Compound & System & Functional & Remark & Isotropic ²⁹Si hyperfine coupling a [MHz] & Axial ²⁹Si hyperfine coupling b (A∥ = a + 2b) [MHz] \\
\hline
Si-I & (Au$_{\mathrm{Si}}$ + Sb$_{\mathrm{Si}}$) complex, charge 0, spin 1, about C3v symmetry, nucleus: Si with 4 Si at 2.36 Å, 7.69 Å from the atom with the most spin, mean of 6 alike & HSE & the ground state is unsure; the isotropic part lacks core polarization & -3.74 & -0.97 \\